With HSE06, we obtain for the Lu$_{\mathrm{Hf}}$-Sn$_{\mathrm{Hf}}$ associate in monoclinic HfO$_{2}$ (P2$_{1}$/c, no. 14) (in its lowest form at each charge) (remark: not checked against measurements) a relaxation volume (charge +1, Fermi level at the valence band top) of 8.4 Å³ and a relaxation volume (charge +1, Fermi level at the conduction band bottom) of 8.5 Å³.